{"formula": "gaseous ZnFI", "case": "name: fluoroiodozinc", "xc": "ωB97M-V without VV10//ωB97X-D3(BJ)", "remark": "not checked against measurements", "isotropic static electronic polarizability [Å³]": 8.39}
{"formula": "calcium fluoride (CaF2)", "sg": "Fm-3m", "case": "As dopant on a F site", "xc": "DD-RSH-CAM", "As–F nearest-neighbour bond length for charge +6 [Å]": 1.68, "arsenic displacement from the lattice site in the +6 charge state [Å]": 0.00, "As–F nearest-neighbour bond length for charge +4 [Å]": 1.76, "arsenic displacement from the lattice site in the +4 charge state [Å]": 1.79, "As–F nearest-neighbour bond length for charge +3 [Å]": 1.79, "arsenic displacement from the lattice site in the +3 charge state [Å]": 1.93}
{"formula": "gaseous GaBr3(C2H4)", "case": "name: tribromo(ethylene)gallium", "xc": "ωB97X-D3(BJ)", "ZPE [eV]": 1.548}
{"formula": "β-Ga2O3", "sg": "C2/m", "case": "C dopant on an O site complexed with a C dopant on an O site, charge -1, spin 1/2, on the O site with 3 Ga at a mean 1.87 Å and the O site with 3 Ga at a mean 1.87 Å, about C2h symmetry, nucleus: Ga with 3 O at 1.85 to 1.87 Å and 1 C at 1.99 Å, 1.99 Å from the atom with the most spin, mean of 4 alike", "xc": "r2SCAN on HSE06 geometries", "remark": "the isotropic part lacks core polarization; in a test radical the isotropic part was over 25% off the all-electron value", "isotropic hf interaction constant a of ⁶⁹Ga [MHz]": 533, "b(⁶⁹Ga) (axial hf term, A∥ = a + 2b) [MHz]": 28.6}
{"formula": "adsorbed Au monomer at a type-B step (triangular microfacet) on Cu(111)", "xc": "transition-state theory on RPBE with r2SCAN+rVV10's prefactor", "remark": "the same calculation in r2SCAN+rVV10 missed its lab check on barriers; only a scale, as the barrier is under 3 kT", "k_terrace per path for hopping (T = 25 °C) [s⁻¹]": 1.1e+11, "k_terrace per path for hopping (T = 100 °C) [s⁻¹]": 1.8e+11, "k_terrace per path for hopping (T = 250 °C) [s⁻¹]": 3e+11, "k_terrace per path for hopping (T = 400 °C) [s⁻¹]": 4.1e+11}
{"formula": "gaseous RuH(PF3)2⁺", "case": "cation of: hydridobis(trifluorophosphine)ruthenium", "xc": "ωB97M-V//ωB97X-D3(BJ)", "spin degeneracy of the electronic ground state": 1}
{"formula": "the gas-phase reaction Cu(NEt2) → CuH + EtN=CHMe", "xc": "transition-state theory on r2SCAN-D4//PBE0-D3(BJ)", "remark": "not checked against measurements", "log10 of the high-pressure-limit unimolecular rate constant k∞ in s⁻¹ at 200 °C": -2.0, "log10 of the high-pressure-limit unimolecular rate constant k∞ in s⁻¹ at 300 °C": 0.7, "log10 of the high-pressure-limit unimolecular rate constant k∞ in s⁻¹ at 400 °C": 2.6}
{"formula": "gaseous TaF5(CO)", "case": "name: carbonylpentafluorotantalum", "xc": "B2GP-PLYP-D3(BJ)//ωB97X-D3(BJ)", "remark": "not checked against measurements", "ionisation energy (vertical) [eV]": 14.17, "ionization energy (adiabatic, cation rearranged) [eV]": 11.52, "VEA [eV]": 0.26, "adiabatic electron affinity [eV]": 1.69, "vertical detachment energy (VDE) of the anion [eV]": 2.75}